Simulation summary

[r²SCAN+U] nickel stannate (NiSnO3) in R-3: density = 6.71 g/cm³, energy above competing phases = 52 meV/atom
[HSE06, on the structure from r²SCAN, of the electrons alone, at long wavelengths] HgAg2SiSe2S2 in C2: birefringence in HSE06 = 0.096, refractive index in HSE06 = 2.600
[r²SCAN with independent particles and HSE06's gap, at long wavelengths] Ba2O5Se in C2/m, gap: HSE06, wavelength: 589, thickness: 500: long-wave refractive index by independent particles = 1.747, long-wave birefringence by independent particles = 0.035
[r2SCAN] SnZn2GeP4(114) surface in I-4: surface energy = 0.95 J/m²
[r²SCAN+rVV10] In2Ni3S2 shandite: plasma frequency along a = 3.64 eV, plasma frequency along b = 3.64 eV, plasma frequency along c = 2.44 eV, highest plasma frequency of any direction = 3.64 eV
[r2SCAN] ZrSc in P-6m2: ratio of the second-greatest to the greatest of the three principal plasma energies = 1, share of sunlight that a flat surface absorbs = 42 %, transmittance of daylight through a film 10 nm thick = 21 %, plasmonic quality −ε1/ε2 at 633 nm = 0.05, reflectance at 633 nm = 61 %, contrast of the reflectance between polarisations at 633 nm = 9 points
[HSE06] Ge5Te6 in P-31c: calculated band gap = 0.23 eV
[r2SCAN] Al4PdSi in R-3m: phonon-limited resistivity at 300 K along the best direction in r2SCAN, with any correction for spin-orbit coupling = 11.65 μΩ cm
[phonons at Γ and the response to a field (r²SCAN+rVV10)] ScBiSr2O6 in P2_1/c: static permittivity, as AMSET was given it = 19.7, polar phonon's effective energy = 58 meV
[r2SCAN] perovskite cadmium metastannate: formation energy = -1.64 eV per atom
[Boltzmann equation in PET-OMat, on a structure that the potential relaxed and DFT didn't] Pa3Ba5O12 in P-62m, temperature: 300, grain: 20 (remark: without scattering by electrons or spins; metallic, and in good metals electrons carry most of the heat; the lattice part leaves out scattering by electrons, so may be too high): mean lattice thermal conductivity at 300 K by the Boltzmann equation in a learned potential = 2.61 W/(m K), lattice thermal conductivity in its best direction at 300 K by the Boltzmann equation in a learned potential = 4.57 W/(m K), lattice thermal conductivity in its worst direction at 300 K by the Boltzmann equation in a learned potential = 1.63 W/(m K), ratio of the best direction's lattice thermal conductivity to the worst's at 300 K by the Boltzmann equation in a learned potential = 2.81, mean lattice thermal conductivity with one isotope of each element at 300 K by the Boltzmann equation in a learned potential = 2.61 W/(m K), lattice thermal conductivity along a at 300 K by the Boltzmann equation in a learned potential = 1.63 W/(m K)
[r2SCAN] TlTh2 in I4/mcm: bulk modulus = 70 GPa
[r²SCAN with the gap of HSE06, with independent particles] Sr2ZnSi2O7 in P-421m: highest principal long-wave refractive index = 1.66, energy of the single oscillator that stands for its dispersion = 13.1 eV
[r2SCAN] Hf2GeSb3 in P-4m2: net magnetic moment = 0.00 μB per atom
[r²SCAN+rVV10] Ag2ZnIn2S5 in Cm: lattice thermal conductivity along a at 300 K by the Boltzmann equation in r2SCAN = 0.93 W/(m K), lattice thermal conductivity along b at 300 K by the Boltzmann equation in r2SCAN = 1.69 W/(m K), lattice thermal conductivity along c at 300 K by the Boltzmann equation in r2SCAN = 0.81 W/(m K), free path beyond which half of the heat is carried at 300 K by the Boltzmann equation in r2SCAN = 9.5 nm, mean lattice thermal conductivity with one isotope of each element at 300 K by the Boltzmann equation in r2SCAN = 1.16 W/(m K), share of the heat-carrying phonons' scattering that is by four-phonon collisions at 300 K by the Boltzmann equation in r2SCAN = 31.7 %
[r2SCAN] Cu2PtMg3 in P-3m1: density = 7.15 g/cm³, energy above competing phases = 61 meV/atom, cohesive energy = 3.47 eV/atom, states at Fermi level = 0.31 per eV per atom